Calculated properties

Crystal & Space group & Functional & Energy of formation [eV per atom] \\
\hline
PbC$_{4}$O$_{4}$ & C2/m & r2SCAN+rVV10 & -0.57 \\